Calculated properties

Calculations on a defect pair of oxygen on the nitrogen site and oxygen on the nitrogen site in wurtzite AlN (charge -1, spin 1/2, about C1 symmetry, nucleus: N with 4 Al at 1.87 to 1.93 Å, 1.93 Å from the atom with the most spin) with DFT-HSE06 (remark: this charge is never the stable one) yield a principal ¹⁴N hyperfine value (smallest in size) of 25.3 MHz, a principal ¹⁴N hyperfine value (middle in size) of 25.5 MHz, a principal ¹⁴N hyperfine value (largest in size) of 30.9 MHz and a core-polarization part of the isotropic ¹⁴N hyperfine coupling of -1.27 MHz.